DFT (PBEsol) predicts that the La2Bi (100) surface (I4/mmm, #139) (9.3 Å thick film) has a WF of 2.93 eV.

DFT (PBE) predicts that a neutral Hf vacancy defect (Vac_{Hf}) (site 4 of 4) in a sheet of ordered Hf3TaTe0.5S0.5Se7 (cell size N_atoms = 24) has a WF of 5.86 eV.

DFT (PBE) predicts that a (010) film of SnO2 (about 12 Å thick, with Se for the outermost O) has a WF of 4.74 eV.

PBE+D3(BJ) gives the (10-10) surface of Al2NP (R-3m) (4.6 Å film) a WF of 4.83 eV.

DFT-LDA gives the (100) surface of Pt2Mo-type VNi2 (Immm) (3.7 Å film) a WF of 4.71 eV.

DFT (PBE) gives the fcc Cu (001) surface (10.7 Å thick film) a WF of 4.37 eV. Measurements on it find a work function of 4.6 eV (single crystal, (001) face).

DFT (PBE) predicts that the (11-20) surface of O2-LiCoO2 (P63mc) (7.0 Å film) has a WF of 4.35 eV. When LiCoO2 (R-3m) is measured, the work function is 4.36 eV (p-type).

DFT (PBEsol) predicts that the tetragonal PtO (101) surface (5.3 Å thick film) (remark: doubtful) has a WF of 5.59 eV.

HSE06 hybrid DFT gives the AlP (0001) surface (R-3m, #166) (13.2 Å thick film) a WF of 4.48 eV.

r2SCAN meta-GGA gives the (11-20) surface of TaNbC (P3m1) (6.2 Å film) a WF of 3.45 eV.

r2SCAN meta-GGA predicts that a (001) thin film of TaC (roughly 9 angstroms thick) has a WF of 3.42 eV.

DFT (PBEsol) predicts that a Cl dopant on a S site (Cl_{S}) in a sheet of SnSSe (25% Cl substitution) (remark: doubtful: the k-mesh, or the interpolation on it, may be too coarse) has a WF of 5.26 eV.